compound; space group; case; theory; remark; electrical resistivity in the T → 0 limit [μΩ·cm]; ratio of residual resistivity ρ0 to defect content [μΩ cm per % of sites]
cubic wolfram (W); Im-3m, No. 229; randomly placed Cu atoms on W sites, c = 12.0/100 per lattice site, no phonons, direction-averaged; LDA + Kubo-Greenwood on PBEsol geometries; spin-orbit coupling, which is left out, would probably raise it; 66.2; 5.5